| Compound | Space group | System | Functional | Result | experimental value |
|---|---|---|---|---|---|
| ZrTa2NbN4 | Cmmm | at 4.5 GPa | DFT-PBEsol | N(E) within ~0.2 eV of E_F 0.379 states/eV per atom | - |
| Hf2Ga6C | Fm-3m | - | DFT (LDA) | N(E) within ~0.2 eV of E_F 0.608 states/eV per atom | - |
| ordered In0.5Ga0.5As | R-3m | on the lattice of InGaTe2 | DFT-PBEsol | N(E) within ~0.2 eV of E_F 0.767 states/eV per atom; mean magnitude of the group velocity on the Fermi surface 6.206 10⁵ m/s; Drude plasma energy ħω_p averaged over directions 6.359 eV; Drude ħω_p (ab-plane component) 6.309 eV; Drude ħω_p (c-axis component) 6.456 eV; direction-averaged resistivity scaling figure of merit (ρ_0λ) 9.315 10⁻¹⁶ Ω m² | - |
| diamond cubic Sn | - | - | DFT (r2SCAN) | N(E) within ~0.2 eV of E_F 0.029 states/eV per atom; Voigt–Reuss–Hill shear modulus 25.37 GPa; aggregate Young's modulus Y (VRH) 63.74 GPa; elastic stiffness c11 67.49 GPa; elastic stiffness c12 31.59 GPa; elastic stiffness c44 32.00 GPa | C11 69 GPa (semiconducting form), C12 29.3 GPa (semiconducting form), C44 36.2 GPa (gray tin); Sn (I41/amd): shear modulus 20.8 GPa, Young's modulus 44.3 GPa (tensile) |
| LiTi3S6 | P-3m1 | +3% biaxial strain in the (0001) plane | DFT (LDA) | N(E) within ~0.2 eV of E_F 0.462 states/eV per atom | - |
| NbZrO4 | P-4m2 | -1.5% biaxial strain in the (110) plane, other dimensions held | DFT-PBEsol | N(E) within ~0.2 eV of E_F 0.633 states/eV per atom | - |
| L12 Pd3Fe | Pm-3m | - | SCAN | N(E) within ~0.2 eV of E_F 0.610 states/eV per atom; mean magnitude of the group velocity on the Fermi surface 3.951 10⁵ m/s; degree of spin polarisation around E_F -50.94 %; maximum site-projected spin moment 3.525 μ_B | ordered moment 3 μB (for Fe, atomically ordered, neutron diffraction) |
| ZrTaTi2Si4 | Cmmm | +1% uniaxial strain along [100] | DFT-PBEsol | N(E) within ~0.2 eV of E_F 0.575 states/eV per atom; strain-induced change in total energy 0.634 meV atom⁻¹; uniaxial stress (+ tensile, − compressive) 1.535 GPa | - |
| MnRuP2 | P21/m | -1.5% biaxial strain in the (100) plane | DFT (r2SCAN) | N(E) within ~0.2 eV of E_F 0.370 states/eV per atom | - |
| GeTaCSn | P3m1 | at 12 GPa | DFT-PBE | N(E) within ~0.2 eV of E_F 0.633 states/eV per atom | - |
| Ge | - | 2D form | revPBE+D3(BJ) | N(E) within ~0.2 eV of E_F 0.140 states/eV per atom | - |
| TaHf3N4 | R-3m | at 1.5 GPa | DFT (LDA) | N(E) within ~0.2 eV of E_F 0.342 states/eV per atom | - |
| AuAg2In | Fm-3m | at 3 GPa | WC | N(E) within ~0.2 eV of E_F 0.252 states/eV per atom; mean magnitude of the group velocity on the Fermi surface 13.95 10⁵ m/s | - |
| CoGe | R-3m | - | rSCAN | N(E) within ~0.2 eV of E_F 0.736 states/eV per atom; mean magnitude of the group velocity on the Fermi surface 3.778 10⁵ m/s; degree of spin polarisation around E_F -23.13 %; maximum site-projected spin moment 0.613 μ_B | - |
| HfFe2 | Fd-3m | - | DFT-PBEsol | N(E) within ~0.2 eV of E_F 0.770 states/eV per atom; degree of spin polarisation around E_F -1.60 %; maximum site-projected spin moment 1.769 μ_B | - |
| Co2NiSn2S2 | C2/m | +1% uniaxial strain along [001] | DFT-PBE | N(E) within ~0.2 eV of E_F 0.864 states/eV per atom; strain-induced change in total energy 0.617 meV atom⁻¹; uniaxial stress (+ tensile, − compressive) 1.169 GPa | - |